Simulation summary

Compound	Symmetry	System	Theory	Remark	Defect formation energy [eV]
monoclinic Rb₃KZn₂Ge₂	#6	neutral missing Ge atom (v_Ge) (site 2 of 2), pure-element reservoirs, 32-atom supercell	r2SCAN	-	2.18
WMo3S2Te6	Cm	neutral Te vacancy (site 1 of 6), 24-atom cell, from the pure elements	SCAN+rVV10	doubtful: it includes the strain energy of another functional's geometry	2.51
rhombohedral WMoS₃Te	#160	neutral Te antisite on the Mo site (Te_Mo), pure-element reservoirs, 54-atom supercell	SCAN+rVV10	doubtful: it includes the strain energy of another functional's geometry	5.25
tetragonal Hf₂Ti₄In₂C	#139	neutral In antisite on the Ti site (In_Ti), pure-element reservoirs, 36-atom supercell	r2SCAN+SOC	doubtful: it includes the strain energy of another functional's geometry	1.06
IrPt3Ge4	Pm	neutral Ir-on-Pt antisite (site 2 of 3), 32-atom cell, from the pure elements	PET-OMAD-S (machine-learned potential)	-	0.25
Hf3Cu4Si4	C2/m	neutral Si vacancy (9-fold site), 33-atom cell, from the pure elements	PET-OMAD-S (machine-learned potential)	-	2.48
orthorhombic Cd₄Hg₂S₅Te	#21	neutral missing Cd atom (v_Cd), pure-element reservoirs, 24-atom supercell	vdW-DF-cx	doubtful: it includes the strain energy of another functional's geometry	3.10
MoVTe4	P-3m1	neutral Mo-on-Te antisite (site 3 of 4), 36-atom cell, from the pure elements	r2SCAN+rVV10	doubtful	3.17
hexagonal WTiMo₂Te₈	#187	neutral missing W atom (v_W), pure-element reservoirs, 48-atom supercell	rVV10	-	1.95
tetragonal La₂Ni₃ZnSi₄	#115	neutral interstitial Si (Siᵢ), pure-element reservoirs, 30-atom supercell	r2SCAN	-	1.83
IrPt7	Fm-3m	neutral Pt-on-Ir antisite, 32-atom cell, Ir-rich	PBEsol	doubtful	-0.52
rhombohedral SnGe₅Si₈	#160	neutral interstitial H (Hᵢ), pure-element reservoirs, 42-atom supercell	LDA	doubtful: it includes the strain energy of another functional's geometry	1.14
BeNi2Si	P4/mmm	neutral Be vacancy, 32-atom cell, from the pure elements	HSE06	doubtful: it includes the strain energy of another functional's geometry	1.52
tetragonal La₂Ag₃InAl₄	#115	neutral Ag antisite on the La site (Ag_La), pure-element reservoirs, 30-atom supercell	HSE06	doubtful: it includes the strain energy of another functional's geometry	3.67
tetragonal Ir₂RhCo₄Ni	#123	neutral missing Ir atom (v_Ir) (next to 8 Co and 4 Rh), pure-element reservoirs, 32-atom supercell	MACE-MPA-0 (machine-learned potential)	-	1.70
Y3PdZn2	P4/mmm	neutral Pd vacancy, 24-atom cell, from the pure elements	r2SCAN	-	2.39